First-principles data

Crystal; Symmetry; System; Theory; Result
rubidium strontium chloride Rb2Sr3Cl8; C2/m; -; PBEsol, at the ground state's structure; estimated depth of the Ce³⁺ 5d level below the conduction band edge 1.90 eV
lanthanum copper oxide La2Cu3O6; Cmmm; -; PBEsol; magnetic moment 0.0 μ_B/atom
Gd4Lu2Al9SiO23N; C2; site: Gd1; PBEsol, at the ground state's structure; estimated depth of the Ce³⁺ 5d level below the conduction band edge 0.62 eV
Zn4Re2Te5O26; R-3; -; r2SCAN+rVV10; magnetic moment 0.0 μ_B/atom
titanium mercury carbide Ti4Hg2C3; P-3m1; -; r²SCAN; "mean surface energy of the equilibrium morphology 1.29 J/m^2; percentage of total facet area from the dominant form in the equilibrium morphology 46 %; flatness of the Wulff construction 1.66; degree of elongation of the equilibrium particle shape 1; sphericity Ψ of the equilibrium particle shape 0.82; ΔEf (5 nm particle) -0.606 eV atom⁻¹"
NdCuBi2 intermetallic; P4/nmm; (101) face; r2SCAN+rVV10; vacuum work function 4.2 eV
GdAlTi15Ge15O48; R3; -; r2SCAN+U+rVV10; mean atomic volume 13 A^3/atom
CaEr3Co7Si7; P4/nmm; -; r²SCAN; formation enthalpy -0.7 eV atom⁻¹
TaGaAs; I4/mmm; -; r²SCAN; mean atomic volume 17 A^3/atom
SnGeTe2; Pm; H(i) defect; r2SCAN+rVV10; "H binding energy (one added atom) -0.97 eV; relaxation volume of one H interstitial 7.0 Å³; change in total magnetic moment of the cell on adding one H atom 0.00 μB"
SrNdAlGeO6; P21/m; (012) surface; r²SCAN; surface energy 1.4 J/m^2
Ga2Al4CrV4SiO24; P1; -; r²SCAN; "D_calc 3.56 g/cc; decomposition energy ΔEd (compound minus competing phases) 26 meV/atom; atomization energy per atom 5.81 eV atom⁻¹"
ZnB2O4; I-4; -; HSE06; theoretical E_gap 6.9 eV
Fe2Al3 intermetallic; I4/mmm; -; r²SCAN; "vF (rms) 2.80 10⁵ m/s; Drude plasma frequency for E ∥ a 3.44 eV; plasma frequency along the b axis 3.44 eV; ωp,c 1.66 eV"
Al4B6O15; P2_1; -; r2SCAN+rVV10; magnetic moment 0.0 μ_B/atom
lithium copper oxide LiCuO2; Pnma; -; r²SCAN; magnetic moment 0.0 μ_B/atom